Computed values

When galena (lead monosulfide) (under biaxial strain of -2% in the (111) plane) is calculated with PET-OMAD-S (machine-learned potential), the energy relative to the unstrained cell is 3.653 meV/atom and the mean in-plane stress, positive in tension is -1.159 GPa. When trigonal As₂B₃Bi (space group P3m1) is calculated with r2SCAN meta-GGA, the calculated smallest direct gap is 0.886 eV. We ran DFT (PBEsol) on tetragonal AuClCs₂ (space group P4/mmm) and found that its bulk modulus is 17 GPa. We ran r2SCAN meta-GGA on Na2TiCrS4 (space group P2/m) (on the lattice of Na2TiCrSe4) and found that its magnetic moment is 0.50 μB per atom.